Simulation summary

r²SCAN+U (U by linear response) run on V3Re2F15 in No. 5, element: V finished: band gap by r2SCAN+U, with its own U and no V = 2.06 eV